Computed values

## Nb3Co8 (space group C2/m), (100) surface, 12.0 Å film
SevenNet-0 (machine-learned potential) results
surface formation energy: 2.16 J/m2

## WMg (space group Cmmm), (100) facet, 10.1 Å film
DFT-PBE results
surface formation energy: 1.83 J/m2

## GaBAs2 (space group R3m), (11-20) surface, 11.2 Å film
PET-OMat-S (machine-learned potential) results
surface formation energy: 0.36 J/m2

## Cd3MgSSe3 (space group R3m), (11-20) facet, 10.6 Å film
RPBE results
remark: doubtful: it includes the strain energy of another functional's geometry
surface formation energy: 0.27 J/m2